DFT results

1. Mg2PtZnIn2 (F222): GGA-PBE energy of formation -0.33 eV per atom